Calculated properties

Formula & Space group & Case & Theory & Resistivity at 300 K of a square wire 8 nm wide in r2SCAN, with any correction for spin-orbit coupling [μΩ cm] \\
\hline
Ca2 N4 Sc3 & R-3m & spin-orbit: if heavy & r2SCAN & 31.5 \\